Simulation summary

Crystal & Space group & Case & Functional & Remark & Result \\
\hline
Pb$_{2}$ZrTaO$_{6}$ & No. 123 & - & WC & - & electronic density of states near the Fermi level (within about 0.2 eV) 0.430 states/eV per atom \\
MgAl$_{2}$HfO$_{6}$ & No. 155 & - & MACE-MPA-0+D3(BJ) (machine-learned potential) & - & softest optical mode frequency at q = 0 (negative if unstable) -192.0 cm⁻¹ \\
ScYSi2O7 & C2 & - & DFT-PBEsol & - & density ρ 3.772 g/cm³; nearest-neighbor distance averaged over all atoms 1.729 Å; length of lattice vector a 6.688 Å; unit-cell parameter b 8.660 Å; c lattice constant 4.688 Å; lattice angle β of the conventional cell 101.6 degrees \\
Ba$_{2}$LaSbO$_{6}$ & No. 12 & - & DFT (LDA) & - & theoretical E$_{g}$ (direct) 3.963 eV \\
δ-AuSn & - & - & PET-OMat-S (machine-learned potential) & without LO-TO splitting & maximum zone-center phonon frequency (no LO-TO splitting) 153 cm⁻¹ \\
Co$_{2}$PtNi & No. 12 & (001)-plane biaxial strain: +1.2% & EAM (force field) & - & V/N 11.8 Å3/atom \\
PbSn9 & C2 & - & MACE-MPA-0 (machine-learned potential) & - & V/N 29.0 Å3/atom \\
Zr$_{2}$VW$_{3}$ & No. 65 & - & SevenNet-0 (machine-learned potential) & - & Hill shear modulus 26.75 GPa; Young's modulus (Voigt–Reuss–Hill average) 76.96 GPa \\
WTeCrMoSe12 & P4 & - & DFT-PBEsol & - & density ρ 4.928 g/cm³; nearest-neighbor distance averaged over all atoms 2.322 Å; length of lattice vector a 6.147 Å; c lattice constant 12.55 Å; mean first-shell distance ⟨R⟩ for the Se site 2.526 Å \\
ordered Ge$_{0.25}$Si$_{0.75}$O$_{2}$ & No. 5 & -0.8% [010] uniaxial strain & DFT-r2SCAN & - & V/N 14.3 Å3/atom \\
HfSiC$_{2}$ & No. 160 & +1.5% [1-100] uniaxial strain, lateral dimensions fixed & DFT-PBE & - & nearest-neighbor distance averaged over all atoms 1.981 Å; shortest Hf nearest-neighbour distance 2.114 Å; distance from Hf to its farthest first-shell neighbor 2.228 Å \\
Li$_{2}$NbOsS$_{6}$ & No. 146 & - & RPBE & - & electronic density of states near the Fermi level (within about 0.2 eV) 0.647 states/eV per atom \\